Calculated properties

hcp Hf [P63/mmc], (11-20) surface, 6.4 Å film by r²SCAN -> WF 3.10 eV; vs experimental value: Hf (P63/mmc): work function 3.62 eV